First-principles data

| crystal | space group | functional | result | experiment |
|---|---|---|---|---|
| HoNiCu4 intermetallic | P-6m2 | r2SCAN meta-GGA | density 9.43 g/cm³; energy above competing phases -6 meV/atom; states at Fermi level 0.50 per eV per atom | - |
| SnV$_{2}$C MAX phase | P6$_{3}$/mmc | r2SCAN meta-GGA | density 7.14 g/cm³; energy above competing phases 39 meV/atom; cohesive energy 5.42 eV/atom; states at Fermi level 0.62 per eV per atom | - |
| Ni$_{7}$Ti$_{3}$ | C2/m | r2SCAN meta-GGA | density 7.81 g/cm³; energy above competing phases 47 meV/atom; cohesive energy 5.07 eV/atom; states at Fermi level 0.55 per eV per atom | - |
| BiTeO$_{4}$ | Cc | r2SCAN meta-GGA | density 7.92 g/cm³; energy above competing phases -19 meV/atom; cohesive energy 3.87 eV/atom | - |
| monoclinic MoY$_{2}$O$_{6}$ | - | r2SCAN meta-GGA | density 5.35 g/cm³; energy above competing phases -42 meV/atom; cohesive energy 6.64 eV/atom | - |
| enargite Cu$_{3}$AsS$_{4}$ | - | DFT (PBEsol) | density 4.62 g/cm³; energy above competing phases 29 meV/atom; states at Fermi level 0.05 per eV per atom | density = 4.45 g/cm³ (enargite, natural mineral) |
| monoclinic As2Se3 | P21/c | r2SCAN+D4 | density 4.83 g/cm³; energy above competing phases -32 meV/atom | density = 4.85 g/cm³ (monoclinic, single crystal, 293 K) |
| LaBr$_{2}$F | P6$_{3}$/mmc | r2SCAN meta-GGA | density 4.69 g/cm³; energy above competing phases -6 meV/atom; cohesive energy 4.92 eV/atom | - |
| Mg7Hg8NiO16 | C2/m | r2SCANh | density 8.22 g/cm³; energy above competing phases 12 meV/atom | - |
| CoB | Pnma | r2SCAN+rVV10 | density 7.71 g/cm³; energy above competing phases -131 meV/atom; cohesive energy 5.95 eV/atom; states at Fermi level 0.11 per eV per atom | density = 7.32 g/cm³ (theoretical density) |
| ordered Mg$_{0.5}$Zn$_{0.5}$SnAsP | C2 | r2SCAN meta-GGA | density 4.46 g/cm³; energy above competing phases 15 meV/atom; cohesive energy 3.09 eV/atom | - |
| VSr$_{2}$Cl$_{6}$ | P321 | r2SCAN meta-GGA | density 2.81 g/cm³; energy above competing phases 47 meV/atom; cohesive energy 4.21 eV/atom | - |
| La2IrGe2 | C2/m | r2SCAN meta-GGA | density 8.56 g/cm³; energy above competing phases 19 meV/atom; cohesive energy 5.48 eV/atom; states at Fermi level 0.65 per eV per atom | - |
| Nb5Ge | Cmmm | r2SCAN meta-GGA | density 8.51 g/cm³; energy above competing phases 67 meV/atom; cohesive energy 6.20 eV/atom; states at Fermi level 0.70 per eV per atom | - |
| Ca2In2O5 | Ima2 | r2SCAN meta-GGA | density 5.08 g/cm³; energy above competing phases 101 meV/atom; cohesive energy 4.95 eV/atom | - |
| Ga$_{4}$PbO$_{7}$ | Pmn2$_{1}$ | r2SCAN meta-GGA | density 5.71 g/cm³; energy above competing phases 45 meV/atom; cohesive energy 4.74 eV/atom | - |